{"compound": "Ca2IrCdN", "space_group": "P4/mmm", "method": "r²SCAN", "states at Fermi level with spin-orbit coupling [per eV per atom]": 0.25}
{"compound": "BaIrB", "space_group": "Cmce", "method": "r²SCAN", "states at Fermi level with spin-orbit coupling [per eV per atom]": 0.37}
{"compound": "La4Pd12Sn", "space_group": "Im-3m", "method": "r²SCAN", "states at Fermi level with spin-orbit coupling [per eV per atom]": 0.30}
{"compound": "Sr6Bi2NS", "space_group": "Fm-3m", "method": "r2SCAN+rVV10", "states at Fermi level with spin-orbit coupling [per eV per atom]": 0.31}
{"compound": "La2Pt3AuSn4", "space_group": "P-4m2", "method": "r²SCAN", "states at Fermi level with spin-orbit coupling [per eV per atom]": 0.41}
{"compound": "NbWMo4", "space_group": "Cmmm", "method": "r²SCAN", "states at Fermi level with spin-orbit coupling [per eV per atom]": 0.46}
{"compound": "MnRhIr2", "space_group": "P4/mmm", "method": "r²SCAN", "states at Fermi level with spin-orbit coupling [per eV per atom]": 0.89, "cohesive energy with spin-orbit coupling [eV/atom]": 5.55}
{"compound": "YGa2Bi", "space_group": "P4/mmm", "method": "r²SCAN", "states at Fermi level with spin-orbit coupling [per eV per atom]": 0.24}
{"compound": "Au5GeBi", "space_group": "P4/mmm", "method": "r²SCAN", "states at Fermi level with spin-orbit coupling [per eV per atom]": 0.46}
{"compound": "AgSb", "space_group": "C2/m", "method": "r²SCAN", "states at Fermi level with spin-orbit coupling [per eV per atom]": 0.28}
{"compound": "Sc3Hf2Zr3", "space_group": "Immm", "method": "r²SCAN", "states at Fermi level with spin-orbit coupling [per eV per atom]": 1.47, "cohesive energy with spin-orbit coupling [eV/atom]": 5.04}
{"compound": "La4RhAu3", "space_group": "Pmm2", "method": "r²SCAN", "states at Fermi level with spin-orbit coupling [per eV per atom]": 0.67}